Calculated properties

Crystal  Case  Functional  Remark  Result
m-ZrO2 (100) slab in vacuum (P21/c, 6 cation layers)  2 HCl adsorbed on each surface per 28 Å² cell  r2SCAN+rVV10  not checked against measurements  interlayer spacing between cation layers 1 and 2 (numbered from the surface, averaged over both faces) 2.250 Å; interlayer spacing between cation layers 2 and 3 (numbered from the surface, averaged over both faces) 2.800 Å; interlayer spacing between cation layers 3 and 4 (numbered from the surface, averaged over both faces) 2.263 Å
free-standing (101) slab of tetragonal (P42/nmc) HfO2 with 5 cation layers  top and bottom surfaces each with 1 × (3 O removed, 2 N put in their place) per 45 Å² in-plane cell, indices in the 3.6 × 3.6 × 5.2 Å basis  r2SCAN+rVV10  not checked against measurements; it may have no barrier to the lower form; only metastable  interlayer spacing between cation layers 1 and 2 (numbered from the surface, averaged over both faces) 2.857 Å; interlayer spacing between cation layers 2 and 3 (numbered from the surface, averaged over both faces) 2.973 Å